First-principles data

low-density amorphous InGaZnO4 (4.75 g/cm³), O atom (bonded to 2 In and 1 Ga; 3.08 Å from the defect) at an O vacancy holding one H (charge -1; as H on metal; the missing O was bonded to 2 In and 1 Ga; nearest metals Ga at 1.8 Å, In at 2.2 Å, Zn at 2.7 Å, Ga at 3.0 Å and In at 3.2 Å) | r²SCAN (remark: such values missed their lab check; a learned potential made the glass; it may ionize in a larger cell; metals trap two of the electrons, and in HSE06 such forms are almost never as stable as charge +1) | ¹⁷O quadrupole coupling constant (C_Q): 5.24 MHz | asymmetry parameter of the nuclear quadrupole interaction: 0.42